CsMg2Cd2P3 [P4mm] by GGA-PBEsol (remark: doubtful) → total (electronic + ionic) dielectric constant 17.8
MgSbSe₂I [No. 12] by r²SCAN → total (electronic + ionic) dielectric constant 22.8
SrCa₅S₆ [No. 12] by GGA-PBEsol → total (electronic + ionic) dielectric constant 11.9
RbRhTe₂ [No. 166] by GGA-PBEsol (remark: doubtful) → total (electronic + ionic) dielectric constant 19.1
AgInBr₂I₂ [No. 1] by GGA-PBEsol → total (electronic + ionic) dielectric constant 6.4
ZnCd2C3N6 [C2/m], -1% biaxial strain in the (010) plane by r2SCAN+D3(BJ)-ATM → total (electronic + ionic) dielectric constant 12.0
Na2GeMoN4 [I-4], -0.8% uniaxial strain along [001] by r²SCAN → total (electronic + ionic) dielectric constant 12.5
Ge₃Ga₃Sb₃SeS₂ [No. 157] by r2SCAN+D3(BJ)-ATM (remark: doubtful) → total (electronic + ionic) dielectric constant 11.8